Calculated properties

[r2SCAN+rVV10] TlAgHgO2 [C2/c]: density = 9.68 g/cm³, energy above competing phases = 56 meV/atom, cohesive energy = 2.85 eV/atom
[r2SCAN+U+rVV10] cubic perovskite BaVO3: density = 6.48 g/cm³, energy above competing phases = 57 meV/atom, states at Fermi level = 0.29 per eV per atom